Calculations on amorphous Ta₂O₅-Nb₂O₅-HfO₂-Al₂O₃ (30.5 mol% HfO₂, 26.3 mol% Nb₂O₅ and 5.1 mol% Al₂O₃, balance Ta₂O₅) with r2SCAN+rVV10 (remark: a learned potential made the glass) yield a ρ of 6.583 g cm⁻³, a Young's modulus (Y) of 93.357 GPa, a mean cation coordination number of 5.699, an average bond length d_avg of 1.985 Å and a formation energy E_f of -3.088 eV/atom.
Calculations on amorphous Si₀.₈₅Y₀.₁₅O₀.₅₄N₀.₉₂ with r2SCAN (remark: a learned potential made the glass) yield an ε(0) of 9.039.